DFT results

## AlN (No. 194)
WC results
calculated Eg: 1.79 eV
expt.: AlN (adamantine, P63mc): band gap 6.2 eV (300 K)

## rutile TiO2, +3.6% biaxial strain parallel to (001), zero out-of-plane strain
HSE03 results
calculated Eg: 3.05 eV
expt.: unstrained TiO2 (rutile, P42/mnm): band gap 3.0 eV (direct)

## ordered PbZr0.5Ti0.5O3 (No. 25)
r2SCAN results
remark: doubtful: the cell's symmetry or starting geometry may have kept it from a lower structure
calculated Eg: 2.68 eV

## AuAg9In2 (Cmmm), +2.25% shear strain between [001] and [010]
LDA results
calculated Eg: 0.00 eV

## InGa3O6 (R-3), R-3 order with 12% unlike pairs
PBEsol results
calculated Eg: 2.07 eV
expt.: (In0.25Ga0.75)2O3 (alloy): band gap 4.55 eV (film)

## MoSe2, 2D sheet
RPBE results
calculated Eg: 1.34 eV

## KHF2 (No. 140), uniaxially strained by +1.5% along [100]
r2SCAN results
calculated Eg: 8.37 eV

## ordered YIn0.5Ga0.5O3 (No. 187), uniaxially strained by -1% along [1-100]
HSE06@PBE results
calculated Eg: 3.80 eV

## CuLuSSe (No. 109)
PBE results
calculated Eg: 0.90 eV

## ScCsRb2F6 (No. 87), (110)-plane biaxial strain: +2.4%
LAK results
calculated Eg: 6.36 eV

## Ni4PtCoFe2 (No. 25), uniaxially strained by +1.5% along [010]
PBEsol results
calculated Eg: 0.00 eV

## ZnSiO3 (R32), +2% biaxial strain in the (0001) plane
HSE06@PBE results
calculated Eg: 4.90 eV

## SrH4O3 (No. 26)
HSE06@PBE results
calculated Eg: 6.25 eV

## ordered AlP0.5As0.25Sb0.25 (No. 25), -3% biaxial strain parallel to (010), zero out-of-plane strain
HSE06 results
calculated Eg: 0.89 eV

## ordered Hf0.5Ti1.5N (No. 31), (001)-plane biaxial strain: -1.2%
PBEsol results
calculated Eg: 0.00 eV

## C14 Fe2Hf (No. 194), uniaxially strained by +2.25% along [0001]
PBE results
calculated Eg: 0.00 eV

## tetragonal TiBaO3 (No. 99)
PBEsol results
calculated Eg: 1.76 eV
expt.: band gap 3.4 eV

## Ba3ZrTi2O9 (P4mm), at 15 GPa
PBE0 results
calculated Eg: 4.13 eV

## Ta2O5 (No. 59), at 12 GPa
HSE06@PBE results
calculated Eg: 4.04 eV
expt.: Ta2O5 (phase not stated) at ambient pressure: band gap 4.0 eV

## karrooite (Ti2MgO5), (001)-plane biaxial strain: -1%
PBE results
calculated Eg: 2.87 eV
expt.: unstrained Ti2MgO5 (Cmcm): band gap 3.6 eV (298 K)

## LuFeAl2O6 (P4/mmm), at 2.5 GPa
PBEsol results
calculated Eg: 0.00 eV

## AlGa2Sb3 (No. 156), (10-10)-plane biaxial strain: -1%
PBEsol results
remark: doubtful: the gap is so narrow that the bands may be crossed or inverted
calculated Eg: 0.11 eV

## VHfSe4, 2D sheet, both in-plane lattice constants changed by +4%
MS2 results
calculated Eg: 0.00 eV

## tetrataenite (FeNi), uniaxially strained by +0.75% along [001]
PBEsol results
calculated Eg: 0.00 eV

## HfSiC2 (P63mc), at 6 GPa
r2SCAN results
calculated Eg: 1.30 eV

## In3CuCo (No. 156)
PBE results
calculated Eg: 0.00 eV

## rock salt NaCl (No. 225)
GW (G0W0@PBE) results
calculated Eg: 8.16 eV
expt.: band gap 8.6 eV (298 K)

## Ga5InN6 (No. 8), uniaxially strained by +1% along [001]
HSE06@PBE results
calculated Eg: 2.31 eV

## Rb2GeSe3 (C2/m), +3% biaxial strain in the (001) plane, other dimensions held
LAK results
calculated Eg: 2.03 eV

## ordered In0.5Ga0.5S (No. 187)
PBE+rVV10L results
calculated Eg: 1.00 eV

## ordered SrZr0.5Ti0.5O3 (No. 123), at 6 GPa
LDA results
calculated Eg: 1.92 eV

## TiZnCdSe4 (No. 82), (001)-plane biaxial strain: -3%
revPBE results
calculated Eg: 0.69 eV